First-principles data

Compound; Space group; Case; Functional; Remark; Result
cubic platinum dialuminide; Fm-3m; tantalum diffusion by exchange with a vacancy, Al-site species + V_Al pair, chemical-potential range cut off by elemental precipitation or spontaneous vacancies, stability against other compounds not imposed; r2SCAN; "this method missed its lab check; diffusion in real samples may be far faster"; "diffusion activation energy at the equilibrium vacancy concentration under Pt-rich conditions 2.34 eV; diffusion activation energy at the equilibrium vacancy concentration under Al-rich conditions 3.79 eV"
anatase polymorph of TiO2 with 2 La and 1 W incorporated substitutionally at Ti sites for every 16 formula units; -; lowest-energy config. found, stress σ = 0, s.g. P1; LDA; not checked against measurements; calculated bandgap energy 2.0 eV
Si dangling bond (backed by one Ge, one O and one Si) near the interface of HfO2/SiO2 on Si0.75Ge0.25(001) strained to Si; -; 0.6 Å into the Si0.75Ge0.25 from interface 1, the upper (001) face of Si0.75Ge0.25 against SiO2, total charge +1, reaction: Si-H → bare Si + H on a nearby anion; r2SCAN; "one path at one site in one model; the same calculation in HSE06 missed its lab check"; TS energy w.r.t. neutral passivated site + h⁺ at E_VBM(Si0.75Ge0.25) 2.47 eV
amorphous phase of In-Ga-Zn-O with 1:2:1 cation stoichiometry; -; "O atom (bonded to 2 Ga and 1 Zn; 2.60 Å from the defect) at interstitial H (charge -1; as H on metal; nearest metals Ga at 1.5 Å, Zn at 2.3 Å, Ga at 3.1 Å, Ga at 3.2 Å and Ga at 3.2 Å)"; HSE06 on r2SCAN geometries; "such values missed their lab check; a learned potential made the glass; usually not the lowest form at this charge"; ¹⁷O QCC (C_Q) 4.90 MHz
bixbyite yttrium oxide; -; Al_Y–V_O pair, charge +2, on the Y site with 6 O at 2.25 to 2.33 Å, atom: Al with 4 O at 1.82 to 1.85 Å, part of the defect; PBEsol ΔSCF on r2SCAN geometries; such values missed their lab check, which had only other elements; ΔE_B(Al 2p) relative to Al_Y (q = 0) 0.43 eV
ordered Hf0.5Zr0.5O2; Pc; W_Hf defect, polar orthorhombic phase, Hf and Zr in alternate (001) planes, charge -2, spin 1, about C1 symmetry, nucleus: W with 6 O at 2.07 to 2.28 Å and 1 Zr at 2.87 Å, part of the defect and with the most spin; HSE06; "transition-metal guests' couplings missed their lab check; this charge is never the stable one; much of the isotropic part may be the PAW potential's error; the PAW potential made test molecules' isotropic parts too large; the orbital term is left out, and may be large; the isotropic part lacks core polarization; in a test radical the isotropic part was over 25% off the all-electron value"; isotropic component of the ¹⁸³W hyperfine interaction -155 MHz
α-quartz germanium dioxide; -; F_O–V_O pair, charge -1, atom: Ge with 3 O at 1.78 to 1.79 Å and 1 Ge at 2.48 Å, 1.5 Å from the defect; r2SCAN ΔSCF; such values missed their lab check; "Ge 2p binding energy shift with respect to the pristine bulk -1.18 eV; initial-state term of ΔE_B(Ge 2p) (defective minus perfect crystal) -0.71 eV; ΔE_B(Ge 2p) due to final-state effects (vs. the pristine host) -0.47 eV"
otherwise H-covered Ge(001)-2×1; -; "reaction SiH2Cl2(g) → SiH2Cl* + Cl* (dissociative adsorption; SiH2Cl goes to the P atom and Cl to the Ge atom) at the two atoms of one dimer (bare Ge and bare P), 2.56 nm² cell"; transition-state theory on RPBE//r2SCAN+rVV10; r2SCAN+rVV10 missed its lab check on barriers; "log10 of the reaction rate per free site in s⁻¹ from the gas at 1 Torr and 300 °C -7.4; log10 of the reaction rate per free site in s⁻¹ from the gas at 1 Torr and 400 °C -6.1; log10 of the reaction rate per free site in s⁻¹ from the gas at 1 Torr and 500 °C -5.1"
gaseous BCl2(iPr-amd); -; name: dichloro(N,N'-diisopropylacetamidinato)borane; ωB97X-D3(BJ); -; "B–Cl distance (center to ligand) 1.826 Å; B–N distance (center to ligand) 1.577 Å; angle Cl-B-Cl 113 °; smallest ∠(Cl–B–N) 114 °; widest Cl–B–N angle 115 °; angle N-B-N 82 °"
SiF3-CH=CH2 Si-C bond cleaved by OH⁻ in water (cluster model of an as-made or plasma-treated low-k film); -; associative attack at 1 molar etchant, with 3 more water molecules included explicitly; PBE0-D3(BJ)/SMD//B3LYP-D4; "this method missed its lab check; the change with temperature is unreliable"; log10 of the pseudo-first-order Eyring rate constant per bond in s⁻¹ at 80 °C and 1 mol/L etchant -5.8
individual Pb atom on the (110) surface of Cu; -; -; transition-state theory on PBEsol with r2SCAN+rVV10's prefactor; "the same calculation in r2SCAN+rVV10 missed its lab check on barriers; the prefactor is assumed, and may be tenfold off"; "rate constant k_ex(25 °C) per path for exchange with a surface atom 68000 s⁻¹; rate constant k_ex(100 °C) per path for exchange with a surface atom 1.9e+06 s⁻¹; rate constant k_ex(250 °C) per path for exchange with a surface atom 8.5e+07 s⁻¹; rate constant k_ex(400 °C) per path for exchange with a surface atom 7e+08 s⁻¹"
gas-phase dissociation S(OH)(OtBu) → S(OtBu) + OH; -; -; CCSD(T)//ωB97X-D3(BJ); not checked against measurements; dissociation energy at 0 K 3.08 eV
amorphous In-Ga-Zn oxide (In:Ga:Zn = 5:1:6); -; "In atom (bonded to 5 O; 3.17 Å from the defect) at interstitial H (charge -1; as a hydroxyl; nearest metals Zn at 2.2 Å, Zn at 2.4 Å, In at 2.5 Å, Zn at 2.7 Å and In at 2.7 Å)"; LAK on r2SCAN geometries; "such values missed their lab check, which had only other elements; a learned potential made the glass; it may ionize in a larger cell; metals trap two of the electrons, and in HSE06 such forms are almost never as stable as charge +1"; C_Q(¹¹⁵In) -230 MHz
BN in the cubic F-43m structure with 6.25% of the N atoms replaced by Si (5.3×10²¹ cm⁻³); -; periodic dopant array, charge state q = 0, cell fixed to the undoped r2SCAN lattice, local symmetry -43m, no SOC; HSE06 on r2SCAN geometries; "not checked against measurements; another form is close in energy, and other methods may prefer it; its carriers are neither clearly free nor bound; the valence band edge is ill-defined"; "shift of the lowest majority-spin VBM-derived level upon doping -0.813 eV; weight of the valence band maximum (VBM) state in its lowest split level, majority spin 57 %; energy shift on doping of the second-lowest component of the split valence band maximum in the majority-spin channel 1.902 eV; spectral weight of the second-lowest VBM-derived level (majority spin) 37 %"
reaction Sc(MeCp)3(g) + 1/2 Si2H6(g) → ScSi(s) + 3 cyclo[C(CH2)CHCHCHCH](g) + 3 H2(g); -; -; optB88-vdW//rev-vdW-DF2; this method missed its lab check, putting depositions too far uphill; "electronic reaction energy ΔE_r 5.42 eV; free energy of reaction, ΔG_r, at 200 °C and a partial pressure of 1 bar for each gas 1.98 eV; free energy of reaction, ΔG_r, at 300 °C and a partial pressure of 1 bar for each gas 1.38 eV; free energy of reaction, ΔG_r, at 400 °C and a partial pressure of 1 bar for each gas 0.78 eV"
one Cl atom on free-standing graphene with a divacancy whose 4 rim atoms each carry one H; -; -; RPBE-D3(0) on r2SCAN+rVV10 geometries; barely checked against measurements; "energy released on binding the free atom at its most stable site 1.31 eV; adsorption energy referenced to ½ Cl2, at the deepest site -0.01 eV; ΔE_trap at the deepest site (relative to a pristine-sheet adatom, negative if trapped) -0.32 eV"
AsH3 loss from the weakly bound gas-phase complex TiCl4(AsH3)⁻ to give TiCl4⁻; -; -; ωB97M-V//ωB97X-D3(BJ); "not checked against measurements; unsure, as CCSD(T) disagrees"; fragmentation energy at 0 K 0.14 eV
wurtzite aluminum nitride; P63mc; C_N–Ge_Al pair, charge -1, spin 1/2, about Cs symmetry, nucleus: C with 1 Ge at 1.91 Å and 3 Al at 1.93 to 1.95 Å, part of the defect, 1.91 Å from the atom with the most spin; HSE06; "this charge is never the stable one; rough, as it's sensitive to the k-mesh"; "¹³C hyperfine A-tensor eigenvalue closest to zero 1.53 MHz; A(¹³C) principal value (second largest in magnitude) 1.64 MHz; A(¹³C) principal value (largest in magnitude) 3.95 MHz; part of the ¹³C hyperfine constant a_iso due to core-electron spin polarization 0.13 MHz"
a free-standing (10-10) film of 6 cation layers cut from wurtzite (P63mc) GaN; -; 2×1 cell, bare, doped with 1 In for Ga per 33 Å² cell, dopants in the outermost cation layer; one-shot HSE06 on r2SCAN+rVV10 orbitals and geometries; the same calculation in r2SCAN+rVV10 missed its lab check; segregation energy of In from the film's middle, negative if favorable -0.176 eV per In
vacant O site near the interface of SiO2 on the (001) surface of Si0.5Ge0.5 strained to Si; -; 0.9 Å into the Si0.5Ge0.5 from interface 1, total charge 0, reaction: among the atoms of Si-Si + NH3, a step that breaks N-H and forms Si-H; RPBE; "one path at one site in one model; not checked against measurements"; total-energy change from initial to final state -0.11 eV
O-vacancy center plus extra H in the near-interface region of the Al2O3/Ge(001) structure; -; interface 1 (upper Ge(001) against Al2O3) + 0.4 Å into a-Al2O3; TASK; "one site in one model; one charge is only metastable; includes a wider rearrangement of the stack; its rebonding leaves an atom further out short of a bond; the same calculation in HSE06 missed its lab check"; +1/0 CTL with respect to the VBM of Ge 1.37 eV
hexagonal niobium diboride; P6/mmm; silicon diffusion by exchange with a vacancy, occupying the Nb lattice site, associated with a missing Nb atom; optB86b-vdW on r2SCAN geometries; "not checked against measurements; a structure wasn't relaxed in its final electronic state; an upper bound; activation energies built on it missed their lab check"; "barrier to migration parallel to the (001) plane 4.00 eV; upper bound on the 3D migration barrier 6.66 eV; energy of the highest solute–vacancy exchange transition state above the lowest-energy solute–vacancy pair 0.27 eV"
non-crystalline HfO2 layer over a non-crystalline In2O3 underlayer; -; "In atom (bonded to 5 O at 2.07 to 2.46 Å and 1 S at 2.68 Å; bonded to the added S; 0.9 Å into the amorphous HfO2 from the interface) at an O vacancy with added S (charge +6; 2.2 Å into the amorphous HfO2 from the interface) in a stack"; r2SCAN ΔSCF on HSE06 geometries; "atoms' shifts narrowly missed their lab check; one small model of the interface; includes a wider rearrangement of the stack; includes this model's interface dipole"; In 3d BE shift (reference: mean peak position inside the amorphous In2O3, defect absent) 0.98 eV
amorphous In-Ga mixed oxide with a molar In-to-Ga ratio of 1:2; -; "O atom (bonded to 1 In and 2 Ga; 2.43 Å from the defect) at interstitial H (charge -1; as a hydroxyl; nearest metals Ga at 2.4 Å, Ga at 2.6 Å, In at 2.7 Å, Ga at 2.9 Å and In at 2.9 Å)"; r2SCAN; "such values missed their lab check; a learned potential made the glass; metals trap two of the electrons, and in HSE06 such forms are almost never as stable as charge +1; includes a lasting rearrangement of the glass"; "¹⁷O QCC (C_Q) 4.28 MHz; EFG tensor asymmetry 0.47"